Formula, Space group, Theory, Bulk modulus K [GPa], experiment
BVO (BiVO4), I41/acd, GGA-PBEsol, 82, BiVO4 (C2/c): bulk modulus 150 GPa
Hf4Nb4TlGe8Sb4Te4, Cmmm, r2SCAN+rVV10, 64, -